La3AlO (space group Pm-3m)
functional: r2SCAN meta-GGA
calculated band gap: 0.00 eV